Compound; Space group; Theory; D(EF) [per eV per atom]
BaMg4Zn4; P42/nmc; DFT (r2SCAN); 0.48
Ga₄RhNiY₂; Amm2; DFT (r2SCAN); 0.51
Pd₃NiTiZrHfAs₄; Pm; DFT (r2SCAN); 0.10
NpAg₃F₈; I4/mmm; r2SCAN+U; 0.64
Pt₂ThSi₂; P4/nmm; DFT (r2SCAN); 0.29
SrAt₃; P2₁/m; r2SCAN+rVV10; 0.11
Au₂Sr₆O; P2₁/c; DFT (r2SCAN); 0.64
Au7Al3; P63mc; DFT (r2SCAN); 0.30
Y₃CaS₄; I4/mmm; DFT (r2SCAN); 0.35
TiTeS; P3m1; r2SCAN+rVV10; 0.33
Ru₄Mn₂BaO₁₁; C2/c; r2SCAN+U; 0.29
Ga₃AgY₃Ge₂; P6̄2m; DFT (r2SCAN); 0.38
Zn₅Au₁₂Ca₂; R3̄m; DFT (r2SCAN); 0.32
Hf2CoIr2CuGa2; P-4m2; DFT (r2SCAN); 0.40
TaMnMg₂N₄; P2/m; DFT (r2SCAN); 0.16
Zr3Co2Zn9; Immm; DFT (r2SCAN); 0.49